According to DFT-HSE06, an O-vacancy defect near the Hf0.5Zr0.5O2(100) (orthorhombic)/Al2O3 (amorphous) interface (0.7 Å from interface 1 in a-Al2O3, coordinated by 2 Al and 1 Hf) (remark: one site in one model; shallow levels aren't counted; a lower structure may be missing) has a most stable charge state for EF at the valence band maximum of orthorhombic Hf0.5Zr0.5O2 of 2 e and a stable charge state with the Fermi level at the CBM of orthorhombic Hf0.5Zr0.5O2 of 0.00 e. At the DFT-HSE06 level, an O vacancy with added F near the interface of orthorhombic Hf0.5Zr0.5O2(100) on amorphous SiO2 (5.9 Å from interface 1, on the orthorhombic Hf0.5Zr0.5O2 side) (remark: one site in one model; shallow levels aren't counted) shows a most stable charge state for EF at the valence band maximum of orthorhombic Hf0.5Zr0.5O2 of 1 e and a stable charge state with the Fermi level at the CBM of orthorhombic Hf0.5Zr0.5O2 of 0.00 e.